Within r2SCAN+rVV10, BaAgTe<sub>2</sub> (P4/nmm, tetragonal) is found to have a shortest Ag–Te distance of 2.91 angstrom, a NN Te–Te separation of 3.33 angstrom and a shortest Ba–Te distance of 3.47 angstrom. Within HSE06, the cesium rubidium potassium bromide Cs4RbK3Br8 (R-3m) is found to have a computed energy gap including spin-orbit interaction of 5.36 eV. Within r2SCAN, Ti2Fe2Ni2GaAl (P-4m2) is found to have a Ti-3d N(E<sub>F</sub>) per eV per Ti atom of 0.46, a Fe-3d N(E<sub>F</sub>) per eV per Fe atom of 0.45, a Ni-3d N(E<sub>F</sub>) per eV per Ni atom of 0.42, a Ga-4s N(E<sub>F</sub>) per eV per Ga atom of 0.019, a Ga-4p N(E<sub>F</sub>) per eV per Ga atom of 0.18 and an Al-3p N(E<sub>F</sub>) per eV per Al atom of 0.19. Within r2SCAN, Hf6FeZn5 (Immm) is found to have a principal EFG component V<sub>zz</sub> at the Fe site of -0.68 ×10²¹ V/m² and a Fe quadrupolar asymmetry parameter η<sub>Q</sub> of 0.37. Within r2SCAN+rVV10 shifted to the HSE06 gap, FrRbVSe3 (C2/m) is found to have a n(0) of 2.12, a high-frequency dielectric constant of 4.48, a real refractive index (589 nm) of 2.27, a long-wavelength refractive-index anisotropy of 0.270, a birefringence value (Δn) at λ = 589 nm of 0.396 and a threshold energy for direct absorption of 1 per micrometer of 2.42 eV. wendwilsonite (Ca<sub>2</sub>Mg(AsO<sub>4</sub>)<sub>2</sub>·2H<sub>2</sub>O) was studied in r2SCAN shifted to the HSE06 gap, where its n(0) equals 1.68, its high-frequency dielectric constant equals 2.84, its real refractive index (589 nm) equals 1.70, its long-wavelength refractive-index anisotropy equals 0.029, its birefringence value (Δn) at λ = 589 nm equals 0.030 and its constringence equals 61. Within HSE06, LiAlOS (Pmc21) is found to have a computed smallest direct band-gap energy E<sub>g</sub>,dir of 5.79 eV and a computed energy gap including spin-orbit interaction of 5.14 eV. Within r2SCAN, NbMo<sub>4</sub>Cr (P4/mmm, tetragonal) is found to have an Im ε<sub>inter</sub> at ħω = 3 eV of 24 and an Im ε<sub>inter</sub> at ħω = 5 eV of 19. Within r2SCAN, FrK<sub>5</sub>F<sub>6</sub> (C2/m, monoclinic) is found to have a density of states effective mass for electrons of 0.49 m0, an effective conduction band density of states (300 K) of 8.6e+18 per cm³, an E<sub>CB2</sub> − E<sub>CB1</sub> of 1.96 eV, a hole effective mass of 23 m0, a m*<sub>DOS</sub>,h of 37 m0 and a valence band effective density of states N<sub>v</sub> at 300 K of 5.7e+21 per cm³. Within r2SCAN+rVV10, Tl<sub>2</sub>CrNpSe<sub>4</sub> (P2/m, monoclinic) is found to have a computed energy gap including spin-orbit interaction of 0.00 eV. Rb4AuH3 (Pmmm) was studied in r2SCAN+rVV10, where its m<sub>e</sub>*[100] equals 0.23 m0, its electron effective mass along [010] equals 0.65 m0 and its effective mass of electrons along the crystallographic c axis equals 0.86 m0. Within r2SCAN, ordered Ba<sub>0.5</sub>Sr<sub>0.5</sub>Zn<sub>2</sub> (Imm2, orthorhombic) is found to have a principal EFG component V<sub>zz</sub> at the Ba site of 3.93 ×10²¹ V/m², a Ba quadrupolar asymmetry parameter η<sub>Q</sub> of 0.92, an absolute value of the nuclear quadrupole coupling constant of barium of 22.4 MHz, a Ba NQR frequency ν<sub>NQR</sub> (highest line) of 12.7 MHz, a principal EFG component V<sub>zz</sub> at the Sr site of 1.95 ×10²¹ V/m² and a Sr quadrupolar asymmetry parameter η<sub>Q</sub> of 0.55. calcium magnesium silicide (P2<sub>1</sub>/m, monoclinic) was studied in r2SCAN shifted to the HSE06 gap, where its n(0) equals 3.99, its high-frequency dielectric constant equals 15.9, its real refractive index (589 nm) equals 5.42, its long-wavelength refractive-index anisotropy equals 0.191, its birefringence value (Δn) at λ = 589 nm equals 0.966 and its threshold energy for direct absorption of 1 per micrometer equals 1.05 eV. Within r2SCAN+U shifted to the HSE06 gap, Na<sub>3</sub>MgMn<sub>2</sub>O<sub>6</sub> (P1, triclinic) is found to have a refractive index (589 nm, 23° from c) of 1.95, a RI at 589 nm (vibration direction 58° from b) of 2.13 and an index of refraction at 589 nm along a principal axis tilted 29° from a of 2.18. Sr3N (P63/mcm) was studied in r2SCAN+rVV10, where its principal EFG component V<sub>zz</sub> at the Sr site equals 10.9 ×10²¹ V/m², its Sr quadrupolar asymmetry parameter η<sub>Q</sub> equals 0.45, its absolute value of the nuclear quadrupole coupling constant of strontium equals 80.1 MHz, its Sr NQR frequency ν<sub>NQR</sub> (highest line) equals 13.1 MHz, its principal EFG component V<sub>zz</sub> at the N site equals -2.43 ×10²¹ V/m² and its N quadrupolar asymmetry parameter η<sub>Q</sub> equals 0.00. Within r2SCAN, Rb<sub>2</sub>Sn(PO<sub>4</sub>)<sub>2</sub> (P-3, trigonal) is found to have a density of states effective mass for electrons of 0.60 m0, an effective conduction band density of states (300 K) of 1.2e+19 per cm³, an E<sub>CB2</sub> − E<sub>CB1</sub> of 1.40 eV, a hole effective mass of 15 m0, a m*<sub>DOS</sub>,h of 19 m0 and a valence band effective density of states N<sub>v</sub> at 300 K of 2.1e+21 per cm³.